OH-terminated amorphous SiO₂ (4.1 OH nm⁻²), reaction O-H* + Mo(NMe2)4 → O-Mo(NMe2)3* + HNMe2 (Mo(NMe2)4 = tetrakis(dimethylamido)molybdenum) at a full inhibitor layer of (dimethylamino)trimethylsilane (bound by SiMe3(NMe2) + H* → SiC3H9* + C2H7N; 2.8 per nm²), less one molecule per cell,, lateral cell area 1.45 nm², under 10 Pa of gas
functional: transition-state theory on rev-vdW-DF2//r2SCAN+rVV10
remark: not checked against measurements; from a constrained structure, not a true saddle; its electronic state is in doubt; one patch of a glass that a learned potential made; the slab has a lower form; with estimated vibrations
log10 of the net rate per site in s⁻¹, ignoring competing reactions (150 °C): -11.5
log10 of the net rate per site in s⁻¹, ignoring competing reactions (250 °C): -10.3
log10 of the net rate per site in s⁻¹, ignoring competing reactions (350 °C): -9.4

gallium(III) arsenide (GaAs) [F4̄3m], Fe_Ga at the As core of the 30° Shockley partial dislocation, Burgers vector 1/6⟨112⟩, line along ⟨110⟩, glide plane (111), core structure: glide set, with its core atoms paired along the line, one defect per 16.0 Å of line
functional: r²SCAN
distance from Fe to its nearest atom (in the bulk, charge -1): 2.42 Å
Löwdin charge of Fe (in the bulk, charge -1): 0.96 e
Hirshfeld moment of Fe (in the bulk, charge -1): 3.33 μB